Computed values

compound & space group & case & functional & workfunction [eV] \\
\hline
scandium indium nitride (Sc$_4$InN$_3$) & No. 194 & (10$\bar{1}$2) surface & DFT (r2SCAN) & 3.07 \\